Crystal	Case	Functional	Remark	Result
non-crystalline In-Ga oxide of metal composition In:Ga = 1:5	O atom (bonded to 3 Ga; 2.96 Å from the defect) at an O vacancy holding one H (charge -1; as H on metal; the missing O was bonded to 1 In and 2 Ga; nearest metals Ga at 1.7 Å, In at 1.9 Å, Ga at 2.1 Å, Ga at 3.1 Å and Ga at 3.6 Å)	HSE06 on r2SCAN geometries	such values missed their lab check; a learned potential made the glass; metals trap two of the electrons, and in HSE06 such forms are almost never as stable as charge +1	C_Q (e²qQ/h) of ¹⁷O 5.08 MHz
a-InGaZnO (In:Ga:Zn = 3:2:1)	O atom (bonded to 3 Ga; 2.99 Å from the defect) at an O vacancy holding one H (charge -1; as H on metal; the missing O was bonded to 2 In and 1 Ga; nearest metals Ga at 1.7 Å, In at 1.8 Å, In at 2.2 Å, Ga at 3.1 Å and Ga at 3.4 Å)	r2SCAN meta-GGA	such values missed their lab check; a learned potential made the glass; it may ionize in a larger cell; metals trap two of the electrons, and in HSE06 such forms are almost never as stable as charge +1	C_Q (e²qQ/h) of ¹⁷O 4.97 MHz; quadrupolar asymmetry parameter η<sub>Q</sub> 0.14
non-crystalline In-Zn oxide of metal composition In:Zn = 1:5	O atom (bonded to 1 In and 3 Zn at 1.97 to 2.18 Å) (the higher in coupling of 2 such), quenched structure 3, no defects	r2SCAN with semicore states	such values missed their lab check; a learned potential made the glass	C_Q (e²qQ/h) of ¹⁷O 1.65 MHz
a-InGaZnO<sub>4</sub> at a low density of 5.53 g/cm³	O atom (bonded to 1 Ga and 3 Zn; 2.66 Å from the defect) at interstitial H (charge +1; as a hydroxyl; nearest metals Ga at 2.3 Å, Zn at 2.4 Å, Zn at 2.5 Å, Zn at 2.5 Å and Ga at 2.9 Å)	LAK on r2SCAN geometries	such values missed their lab check; a learned potential made the glass	C_Q (e²qQ/h) of ¹⁷O 3.17 MHz